Calculated properties

Task: estimate the rVV10 result for Al2Ti (Immm) (on the lattice of Al2Cu).
Answer: density of states N(E) averaged over approximately EF ± 0.2 eV 1.238 states/eV per atom and Fermi velocity averaged over the Fermi surface 2.659 10⁵ m/s

Q: What does GGA-PBE give for AlTiC2 (R-3m)?
A: The density of states N(E) averaged over approximately EF ± 0.2 eV is 0.452 states/eV per atom and the Fermi velocity averaged over the Fermi surface is 4.614 10⁵ m/s.

Task: estimate the GGA-PBEsol result for CsCl-type RuZr (external pressure of 6 GPa).
Answer: density of states N(E) averaged over approximately EF ± 0.2 eV 0.302 states/eV per atom, Fermi velocity averaged over the Fermi surface 7.259 10⁵ m/s, ħω_p (directional average) 5.198 eV and orientation-averaged ρλ product 14.65 10⁻¹⁶ Ω m²

Task: estimate the rev-vdW-DF2 result for perovskite AlTi3C.
Answer: density of states N(E) averaged over approximately EF ± 0.2 eV 0.601 states/eV per atom

Q: What does r²SCAN give for Ta3Si (Pm-3n) (at the lattice parameters of V3Si)?
A: The density of states N(E) averaged over approximately EF ± 0.2 eV is 0.660 states/eV per atom.

Q: What does GGA-PBE give for Ga2Y (P6/mmm)?
A: The density of states N(E) averaged over approximately EF ± 0.2 eV is 0.416 states/eV per atom and the Fermi velocity averaged over the Fermi surface is 6.327 10⁵ m/s.

Q: What does GGA-PBE give for D03 Mg3La?
A: The density of states N(E) averaged over approximately EF ± 0.2 eV is 0.529 states/eV per atom.

Task: estimate the optB86b-vdW result for fluorite-type PtGa2 (Fm-3m).
Answer: density of states N(E) averaged over approximately EF ± 0.2 eV 0.407 states/eV per atom and Fermi velocity averaged over the Fermi surface 9.969 10⁵ m/s

Q: What does GGA-PBEsol give for fcc gold (+2% (001) biaxial strain, out-of-plane dimension fixed)?
A: The density of states N(E) averaged over approximately EF ± 0.2 eV is 0.292 states/eV per atom, the Fermi velocity averaged over the Fermi surface is 13.20 10⁵ m/s, the ħω_p (directional average) is 8.731 eV, the ωp (basal plane) is 8.733 eV, the Drude plasma frequency for light polarized along c is 8.727 eV and the orientation-averaged ρλ product is 8.602 10⁻¹⁶ Ω m².
When unstrained Au (Fm-3m) is measured, the plasma energy is 9 eV, the plasma energy is 8.83 eV (optical constants) and the plasma energy is 9 eV (Drude, interband term separate).

Task: estimate the AM05 result for MoNbTaC2 (R3m).
Answer: density of states N(E) averaged over approximately EF ± 0.2 eV 0.510 states/eV per atom

Task: estimate the r²SCAN result for C15 ZrMo2 (Fd-3m).
Answer: density of states N(E) averaged over approximately EF ± 0.2 eV 0.513 states/eV per atom, ħω_p (directional average) 5.088 eV and orientation-averaged ρλ product 12.06 10⁻¹⁶ Ω m²

Task: estimate the SCAN result for GaIn2P3 (P-3m1).
Answer: density of states N(E) averaged over approximately EF ± 0.2 eV 0.470 states/eV per atom

Task: estimate the optB86b-vdW result for B2 cobalt aluminide (Pm-3m) (+1% uniaxial deformation along [001]).
Answer: density of states N(E) averaged over approximately EF ± 0.2 eV 0.423 states/eV per atom, ħω_p (directional average) 4.024 eV, ωp (basal plane) 3.975 eV, Drude plasma frequency for light polarized along c 4.120 eV, orientation-averaged ρλ product 16.80 10⁻¹⁶ Ω m² and ab-plane ρ × λ 17.75 10⁻¹⁶ Ω m²

Q: What does r²SCAN give for NbMo2 (P-3m1)?
A: The density of states N(E) averaged over approximately EF ± 0.2 eV is 0.508 states/eV per atom, the Fermi velocity averaged over the Fermi surface is 7.650 10⁵ m/s, the Voigt–Reuss–Hill shear modulus is 97.49 GPa, the VRH Young's modulus is 257.5 GPa, the C11 is 368.4 GPa and the C12 is 166.4 GPa.

Task: estimate the GGA-PBEsol result for blue gold (In2Au) (under uniaxial strain of +2% in the [110] direction, other dimensions fixed).
Answer: density of states N(E) averaged over approximately EF ± 0.2 eV 0.351 states/eV per atom, Fermi velocity averaged over the Fermi surface 11.32 10⁵ m/s, ħω_p (directional average) 7.277 eV, orientation-averaged ρλ product 11.46 10⁻¹⁶ Ω m², E_strained − E_unstrained 2.792 meV per atom and applied uniaxial stress (σ > 0 for tension) 1.870 GPa

Task: estimate the revPBE result for CsCl-type AgSc (external pressure of 5 GPa).
Answer: density of states N(E) averaged over approximately EF ± 0.2 eV 0.822 states/eV per atom and Fermi velocity averaged over the Fermi surface 4.480 10⁵ m/s

Q: What does GGA-PBEsol give for PbPd2Y (Fm-3m) (at the lattice parameters of YPd2Sn)?
A: The density of states N(E) averaged over approximately EF ± 0.2 eV is 0.492 states/eV per atom and the Fermi velocity averaged over the Fermi surface is 5.477 10⁵ m/s.

Q: What does GGA-PBEsol give for AlNi2Zr (Fm-3m)?
A: The density of states N(E) averaged over approximately EF ± 0.2 eV is 0.799 states/eV per atom and the Fermi velocity averaged over the Fermi surface is 3.364 10⁵ m/s.

Task: estimate the PBE+D3(BJ) result for β-Sn (I41/amd) (+2.4% biaxial strain in the (001) plane, other dimensions held).
Answer: density of states N(E) averaged over approximately EF ± 0.2 eV 0.505 states/eV per atom, Fermi velocity averaged over the Fermi surface 12.55 10⁵ m/s, ħω_p (directional average) 8.882 eV, ωp (basal plane) 9.172 eV, Drude plasma frequency for light polarized along c 8.273 eV and orientation-averaged ρλ product 8.486 10⁻¹⁶ Ω m²

Q: What does GGA-PBEsol give for Al3Ag (I4/mmm)?
A: The density of states N(E) averaged over approximately EF ± 0.2 eV is 0.329 states/eV per atom, the Fermi velocity averaged over the Fermi surface is 13.30 10⁵ m/s, the ħω_p (directional average) is 10.13 eV, the ωp (basal plane) is 10.27 eV, the Drude plasma frequency for light polarized along c is 9.848 eV and the orientation-averaged ρλ product is 6.743 10⁻¹⁶ Ω m².

Task: estimate the TPSS result for RuZrSb (F-43m).
Answer: density of states N(E) averaged over approximately EF ± 0.2 eV 1.377 states/eV per atom and Fermi velocity averaged over the Fermi surface 2.758 10⁵ m/s

Task: estimate the RPBE result for cubic niobium monocarbide (external pressure of 3 GPa).
Answer: density of states N(E) averaged over approximately EF ± 0.2 eV 0.373 states/eV per atom, Fermi velocity averaged over the Fermi surface 8.002 10⁵ m/s, ħω_p (directional average) 7.439 eV and orientation-averaged ρλ product 7.185 10⁻¹⁶ Ω m²

Q: What does PW91 give for Ga2La (P6/mmm)?
A: The density of states N(E) averaged over approximately EF ± 0.2 eV is 0.539 states/eV per atom and the Fermi velocity averaged over the Fermi surface is 4.670 10⁵ m/s.

Task: estimate the DFT-LDA result for vanadium monoselenide (VSe) (P6_3/mmc) (remark: not the ground state).
Answer: density of states N(E) averaged over approximately EF ± 0.2 eV 1.149 states/eV per atom, spin polarisation in the vicinity of the Fermi level 37.65 % and largest single-site spin moment (m_max) 1.413 Bohr magnetons